DFT results

[r2SCAN meta-GGA] tetragonal NiRh2Ti (P4/mmm), Ni_Rh (q = 0) center, 32-site supercell, all Δμ = 0 relative to the elemental phases: defect formation enthalpy ΔHf = 0.38 eV
[r²SCAN+D3(BJ)-ATM] monoclinic Ca3MgPd8 (Cm), V_Pd (q = 0) center (site 4 of 4), 36-site supercell, all Δμ = 0 relative to the elemental phases: defect formation enthalpy ΔHf = 1.79 eV
[DFT (PBEsol)] monoclinic Al3GaInP5 (Cm), Ga_i (q = 0) center, 30-site supercell, all Δμ = 0 relative to the elemental phases: defect formation enthalpy ΔHf = 2.75 eV
[DFT-LDA] triclinic SbSc5Te5 (P-1), Sb_Te (q = 0) center (site 2 of 3), 33-site supercell, all Δμ = 0 relative to the elemental phases (remark: doubtful: it includes the strain energy of another functional's geometry): defect formation enthalpy ΔHf = 0.72 eV
[r²SCAN+rVV10] monoclinic Rh4Ru (C2/m), O_i (q = 0) center, 30-atom supercell, Rh-rich conditions: defect formation enthalpy ΔHf = 1.04 eV
[MACE-MPA-0 (machine-learned potential)] Ti9In3O2 (P-3m1), neutral In-on-Ti antisite (13-fold site), 28-atom cell, from the pure elements: defect formation enthalpy ΔHf = 1.08 eV
[DFT (PBEsol)] Sr8Rh5 (Pm-3m), neutral Sr vacancy, 26-atom cell, Sr-rich: defect formation enthalpy ΔHf = 1.79 eV
[DFT (PBEsol)] Heusler ZrAu2In (Fm-3m), neutral H interstitial, 32-atom cell, from the pure elements (remark: doubtful): defect formation enthalpy ΔHf = 0.97 eV
[r²SCAN+D3(BJ)-ATM] rhombohedral Al2InP3 (R3), V_P (q = 0) center (site 1 of 4), 48-site supercell, all Δμ = 0 relative to the elemental phases: defect formation enthalpy ΔHf = 5.31 eV
[DFT-LDA] CdHg2Zn3Te6 (Cm), neutral Hg vacancy (site 2 of 2), 36-atom cell, from the pure elements (remark: doubtful: it includes the strain energy of another functional's geometry): defect formation enthalpy ΔHf = 2.02 eV
[HSE06 hybrid DFT] orthorhombic MoSi2Zr3 (Pmc2_1), V_Zr (q = 0) center (site 3 of 3), 24-site supercell, all Δμ = 0 relative to the elemental phases (remark: doubtful: it includes the strain energy of another functional's geometry): defect formation enthalpy ΔHf = 3.85 eV
[DFT-LDA] hexagonal Sc5Si3 (P6_3/mcm), V_Sc (q = 0) center (15-fold site), 32-atom supercell, Si-rich conditions (remark: doubtful: it includes the strain energy of another functional's geometry): defect formation enthalpy ΔHf = 2.36 eV
[r²SCAN+rVV10] Ti2CrIr (P4/mmm), neutral Ir-on-Cr antisite, 32-atom cell, from the pure elements (remark: doubtful: it includes the strain energy of another functional's geometry): defect formation enthalpy ΔHf = -3.30 eV
[HSE06 hybrid DFT] rhombohedral As3SeTe4Y8 (R-3m), Se_i (q = 0) center, 32-site supercell, all Δμ = 0 relative to the elemental phases (remark: doubtful: it includes the strain energy of another functional's geometry): defect formation enthalpy ΔHf = 1.22 eV
[DFT (PBEsol)] tetragonal Al3InSr2Zn4 (P-4m2), Al_i (q = 0) center, 30-site supercell, all Δμ = 0 relative to the elemental phases: defect formation enthalpy ΔHf = 1.30 eV
[HSE06 hybrid DFT] triclinic C3Nb2Y2 (P-1), N_i (q = 0) center, 35-site supercell, all Δμ = 0 relative to the elemental phases (remark: doubtful: it includes the strain energy of another functional's geometry): defect formation enthalpy ΔHf = -2.29 eV